DFT results

| compound | case | method | remark | result |
|---|---|---|---|---|
| bond-breaking step RhCl3* → RhCl2* + chlorine adatom on rhodium (111) with a preadsorbed CO density of 9.9 nm⁻² | surface cell area 1.01 nm² | harmonic transition-state theory on optB88-vdW//rev-vdW-DF2 | the same calculation in rev-vdW-DF2 missed its lab check on clean surfaces' barriers; may be too fast, as any rise to the separated fragments isn't counted | 200 °C forward rate constant, log10(k/s⁻¹) 9.5; 300 °C forward rate constant, log10(k/s⁻¹) 10.2; 400 °C forward rate constant, log10(k/s⁻¹) 10.7; log10(s_r) at 300 °C, with s_r the reactive sticking coefficient without blocking by the layer 0.0 |
| reaction MoCp(CO)2(NO)* → MoCp(CO)2* + NO* on Mo(321) precovered with 6.6 CO per nm² | surface cell area 1.67 nm² | harmonic transition-state theory on optB88-vdW//rev-vdW-DF2 | the same calculation in rev-vdW-DF2 missed its lab check on clean surfaces' barriers; the saddle has no imaginary mode on a rigid slab; the layer rearranges into a higher form than its reference, and a lower one may exist; may be too fast, as any rise to the separated fragments isn't counted | 200 °C forward rate constant, log10(k/s⁻¹) 5.7; 300 °C forward rate constant, log10(k/s⁻¹) 6.9; 400 °C forward rate constant, log10(k/s⁻¹) 7.8; log10(s_r) at 300 °C, with s_r the reactive sticking coefficient without blocking by the layer 0.0 |
| reaction chd* → cyclo[CH2CHCHCHCHCH]* + H* on Ru(0001) precovered with 1.3 dmbd per nm² | 1.59 nm² cell, chd: 1,3-cyclohexadiene, dmbd: 2,3-dimethylbutadiene | harmonic transition-state theory on optB88-vdW//rev-vdW-DF2 | the same calculation in rev-vdW-DF2 missed its lab check on clean surfaces' barriers; may be too fast, as any rise to the separated fragments isn't counted | 200 °C forward rate constant, log10(k/s⁻¹) 12.0; 300 °C forward rate constant, log10(k/s⁻¹) 12.2; 400 °C forward rate constant, log10(k/s⁻¹) 12.3 |
| reaction Ir(acac)(CO)2* → Ir(CH3C(O)CC(CH3)O)(CO)2* + H* on Ir(111) precovered with 7.4 O per nm² | 1.61 nm² cell, acac: acetylacetonate | harmonic transition-state theory on optB88-vdW//rev-vdW-DF2 | the same calculation in rev-vdW-DF2 missed its lab check on clean surfaces' barriers; the barrier may be far too high, as the path may not begin at the reactant's lowest pose; may be too fast, as any rise to the separated fragments isn't counted | 200 °C forward rate constant, log10(k/s⁻¹) -5.5; 300 °C forward rate constant, log10(k/s⁻¹) -2.4; 400 °C forward rate constant, log10(k/s⁻¹) -0.2 |